Calculated properties

Crystal & Case & Functional & Remark & Length of the shortest adsorbate-to-surface C-Ta bond [Å] & Length of the shortest adsorbate-to-surface H-Ta bond [Å] & Largest Δd(Hf-C) on adsorption [Å] & Largest change in carbon-carbon bond length on adsorption [Å] & Largest Δd(C-H) on adsorption [Å] \\
\hline
HfCp2Cl2 adsorbed on bare θ-TaN(0001), ending in Ta & 1.12 intact molecules per nm² & r²SCAN+rVV10 & partly dissociated, with a bond stretched by over 18%; the surface is metastable, as it has a lower form; at best metastable, as a reacted form is lower in r2SCAN+rVV10 & 2.10 & 2.03 & 1.121 & 0.146 & 0.075 \\